DFT results

| Crystal | Functional | Remark | Hopping diffusion barrier in the easiest direction [eV] | Hopping diffusion barrier in the second easiest direction [eV] |
|---|---|---|---|---|
| single Ru adatom on clean GaAs(110) | r2SCAN+rVV10 | this method missed its lab check on barriers; it lies within the top layers, so is no ordinary adatom; functionals disagree on its spin | 0.895 | 1.925 |